{"formula": "aqueous Si(CH3)2(NH2)-NHSiH3 + H3PO4 reaction (Si–N cleavage, SiCN cluster model)", "case": "3 further explicit waters, etchant at 1 mol/L, associative path", "xc": "ωB97M-V/SMD//B3LYP-D4", "remark": "this method missed its lab check", "ΔE_elec of the product complex vs. separated reactants [kJ mol⁻¹]": -118.4}
{"formula": "Pd3In", "sg": "Pm-3m", "xc": "DFT-r2SCAN", "remark": "not checked against measurements", "total EPC strength λ": 0.256, "transport e-ph coupling strength λ_tr": 0.256, "Allen-Dynes logarithmic average phonon frequency [meV]": 9.63}
{"formula": "H-adatom-covered ε-TaN(10-11) (N-terminated)", "case": "1.12 nm² cell", "xc": "rev-vdW-DF2", "remark": "not checked against measurements", "integral formation energy per adsorbate at 23.2 nm⁻², referred to gaseous H2 [eV]": -0.35}
{"formula": "gaseous CrO2(NEtMe)2", "xc": "PBE0-D3(BJ)", "Cr-O internuclear separation (center-ligand) [Å]": 1.563, "Cr-N internuclear separation (center-ligand) [Å]": 1.801, "q(Cr) of the central atom, IAO [e]": 1.39, "Bader charge of the central Cr atom [e]": 2.06}